Simulation summary

DFT (PBEsol) gives the Ga_{Zn} defect in TeZn (F-43m, #216) (charge +1) a d(Ga–Te) for the 4 closest Te atoms of 2.65 angstrom and a Ga–Te bond-stretching force constant (4 nearest Te neighbours) of 4.6 eV/Å².